Simulation summary

* [Co(C6H15NO3)(H2O)2]2+ in water, octahedral, quartet, ligand bound by 3 alcohol OH and 1 amine N, protonated at coordinated alcohol O ×3; ligand, in any protonation state: triethanolamine: B3LYP-D4/C-PCM with 12 explicit outer waters mean bond length from Co to the ligand's alcohol OH 2.115 Å, mean bond length from Co to the ligand's amine N 2.204 Å, mean bond length from Co to water 2.147 Å, number of hydrogen bonds donated to the outer waters 7, number of hydrogen bonds accepted from the outer waters 2